a-InGaZnO4 obtained at a quenching rate of 3 K ps⁻¹, In atom (bonded to 5 O; to 6 O without the defect; 1.96 Å from the defect) at an O vacancy holding one H (charge -1; as H on metal; the missing O was bonded to 3 In; nearest metals In at 1.9 Å, In at 1.9 Å, In at 2.0 Å, Zn at 2.9 Å and Ga at 3.5 Å) by HSE06 on r2SCAN geometries (remark: such values missed their lab check, which had only other elements; a learned potential made the glass; metals trap two of the electrons, and in HSE06 such forms are almost never as stable as charge +1; includes a lasting rearrangement of the glass) => ¹¹⁵In quadrupolar coupling constant C_Q -154 MHz
amorphous In2O3, In atom (bonded to 5 O; 2.62 Å from the defect) at interstitial H (charge -1; as a hydroxyl; nearest metals In at 2.5 Å, In at 2.5 Å, In at 2.6 Å, In at 2.8 Å and In at 2.8 Å) by HSE06 on r2SCAN geometries (remark: such values missed their lab check, which had only other elements; a learned potential made the glass; it may ionize in a larger cell; metals trap two of the electrons, and in HSE06 such forms are almost never as stable as charge +1; includes a lasting rearrangement of the glass) => ¹¹⁵In quadrupolar coupling constant C_Q -234 MHz